Calculated properties

Ge1 Li2 Te4 Tl2 (Fmm2) | strained cells' levels (r2SCAN, without spin-orbit coupling) | electron deformation potential 0.8 eV
Cu2SiS3 (Cmc21) | strained cells' levels (r2SCAN, without spin-orbit coupling) | electron deformation potential 3.2 eV
Ruddlesden-Popper Ba2ZrO4 | strained cells' levels (r2SCAN, without spin-orbit coupling) | electron deformation potential 2.3 eV
chalcopyrite CuBSe2 (I-42d) | strained cells' levels (r2SCAN, without spin-orbit coupling) | electron deformation potential 2.9 eV
tetragonal chalcocite (Cu2S) | strained cells' levels (r2SCAN, without spin-orbit coupling) | electron deformation potential 5.8 eV
calcium tin oxide Ca9Sn3O2 (P-3m1) | strained cells' levels (r2SCAN, without spin-orbit coupling) | electron deformation potential 2.8 eV
MgCd2Se3 (Imm2) | strained cells' levels (r2SCAN, without spin-orbit coupling) | electron deformation potential 3.6 eV
Ge1 Na2 S3 (P2_1/c) | strained cells' levels (r2SCAN, without spin-orbit coupling) | electron deformation potential 1.1 eV
strontium bismuth telluride Sr2Bi2Te5 (P-3m1), temperature: 600, bands: hse06, carriers: electrons, doping: 19 | strained cells' levels (r2SCAN, without spin-orbit coupling) | electron deformation potential 3.2 eV
Ag1 As1 Ga2 Se2 (I-4m2) | strained cells' levels (r2SCAN, without spin-orbit coupling) | electron deformation potential 5.8 eV
beta-InSe (P6_3/mmc) | strained cells' levels (r2SCAN, without spin-orbit coupling) | electron deformation potential 3.7 eV
cesium lanthanum zinc telluride CsLaZnTe3 (Cmcm) | strained cells' levels (r2SCAN, without spin-orbit coupling) | electron deformation potential 0.9 eV